First-principles data

amorphous SiO₂ surface with an OH density of 4.1 nm⁻², reaction Ru(dmbd)(CO)3 → Ru(dmbd)(CO)2* + CO (Ru(dmbd)(CO)3 = tricarbonyl(2,3-dimethylbutadiene)ruthenium) at a full inhibitor layer of butylphosphonic acid (bound by BuPO3H2 + OH* → PC4H10O3* + H2O; 3.4 per nm²), less one molecule per cell,, 1.45 nm² cell; HSE06-D3(BJ)//r²SCAN+rVV10 (remark: not checked against measurements; from a constrained structure, not a true saddle; one patch of a glass that a learned potential made; the constraint may raise the top; the slab has a lower form; the true top may be higher); transition-state energy relative to the separated reactants 2.09 eV; ΔE‡ (from the adsorbed state) 2.94 eV